Calculations on RbAgMnCl5 [C2/c] with r²SCAN+U+rVV10 yield a net magnetization of 0.00 μ_B/atom.
With r²SCAN+rVV10, we obtain for MoHS [P21/m] an average Mo Bader charge of 1.13 e, an average H Bader charge of -0.47 e and an average S Bader charge of -0.67 e.
Calculations on Ni3Al2 [P4/mmm] with DFT (r2SCAN) yield a net magnetization of 0.05 μ_B/atom.
Calculations on Heusler Co2VAl with DFT (r2SCAN) yield a ħω_p of 2.73 eV, a Fermi velocity vF (rms) of 3.46 ×10⁵ m/s, a λ × ρ0 of 23.2 ×10⁻¹⁶ Ω m² and a current spin polarization of 100 %.
Calculations on HfZr3N [Pm-3m] with DFT (r2SCAN) yield a N_5d(EF) of Hf in states/(eV·Hf atom) of 1.57, a N_4d(EF) of Zr in states/(eV·Zr atom) of 0.68 and a N_2p(EF) of N in states/(eV·N atom) of 0.055.
With DFT (r2SCAN), we obtain for La2TiRh4Ge3 [P-4m2] a ρλ product along the least favorable axis of 54.3 ×10⁻¹⁶ Ω m².
Calculations on Sr2Zn2Sb2O [P63/mmc] with hybrid DFT (HSE06) yield a calculated band gap of 1.14 eV.
Calculations on Rb3Ac2BiSe6 [C2/m] with DFT (r2SCAN) yield a r2SCAN band gap before spin-orbit correction of 3.13 eV.